Calculated properties

According to LAK on r2SCAN geometries, an O atom (bonded to 1 In and 2 Ga; to 2 In and 2 Ga without the defect; 2.86 Å from the defect) at an O vacancy holding two H (charge 0; as two H on metals; the missing O was bonded to 2 In and 2 Zn; nearest metals Zn at 2.1 Å, In at 2.2 Å, Zn at 2.6 Å, In at 3.2 Å and Ga at 3.4 Å) in amorphous InGaZnO4 of low density (5.24 g/cm³) (remark: such values missed their lab check; a learned potential made the glass; includes a lasting rearrangement of the glass; the sign means little, as η is near 1) has a ¹⁷O QCC (C_Q) of -2.56 MHz.